{"compound": "SiHBr3 adsorbed on Si-terminated NbSi2(10-12)", "method": "rev-vdW-DF2", "remark": "some starts fell apart, so it may be short-lived", "longest bromine-silicon bond length in the adsorbate [Å]": 2.22, "intramolecular Si–H bond length of the adsorbed species [Å]": 1.51}